Calculated properties

Compound & Space group & System & Method & Remark & Average Fermi velocity [×10⁵ m/s] \\
\hline
LuPb3 & Pm-3m & r2SCAN structure & PBEsol & - & 9.32 \\
trigonal PtBi2 & P31m & cell and coordinates from the r²SCAN meta-GGA & PBEsol & without dispersion, so weakly bound layers or chains may lie too far apart & 6.13 \\